DFT results

With r2SCAN+rVV10, we obtain for As₂S₉(111) (space group I2₁3, no. 199) (remark: may be polar) a γ_surf of 0.12 J m-2.

With DFT-HSE06, we obtain for AgMgPS4 (space group Pna21) a calculated energy band gap of 3.39 eV.

Calculations on Sn₃O₄F₄ (space group C2/c, no. 15) with r2SCAN+rVV10 yield a bulk modulus B0 of 55 GPa.

With DFT-r2SCAN, we obtain for Fe₃Ir₂Ga (space group Immm, no. 71) a V/N of 13.1 A^3/atom.